Computed values

| Compound | Symmetry | System | Theory | Result |
|---|---|---|---|---|
| Y3Rh2Au3 | - | (10-10) film, about 12 Å thick (on the ordered crystal's own axes), with Co for the outermost Rh | PBEsol | mean density of states in a window of roughly ±0.2 eV centred on EF 0.514 states/eV per atom |
| MgLa2P2 | - | (100) film, about 12 Å thick (on the ordered crystal's own axes) | HSE12s | mean density of states in a window of roughly ±0.2 eV centred on EF 0.353 states/eV per atom |
| VCr3 | Cmcm | - | r2SCAN+rVV10 | mean density of states in a window of roughly ±0.2 eV centred on EF 0.502 states/eV per atom |
| Co4Ni | Immm | - | TM | mean density of states in a window of roughly ±0.2 eV centred on EF 1.016 states/eV per atom; spin polarization around the Fermi energy -71.99 %; maximum local spin moment 1.737 μ_B |
| (110)-oriented LaTa2Fe3 surface | P4/mmm | 4.3 Å film | HISS | mean density of states in a window of roughly ±0.2 eV centred on EF 0.337 states/eV per atom; spin polarization around the Fermi energy -16.69 %; maximum local spin moment 2.807 μ_B |
| (10-10)-oriented Zr3Co2Cu3 surface | P-62m | 17.0 Å film | HSE06 | mean density of states in a window of roughly ±0.2 eV centred on EF 0.611 states/eV per atom |
| (11-20)-oriented YHf2N3 surface | P-3m1 | 9.7 Å film | r2SCAN | mean density of states in a window of roughly ±0.2 eV centred on EF 0.353 states/eV per atom |
| (11-20)-oriented Ru3RhPt2 surface | P3m1 | 8.1 Å film | LDA | mean density of states in a window of roughly ±0.2 eV centred on EF 1.541 states/eV per atom |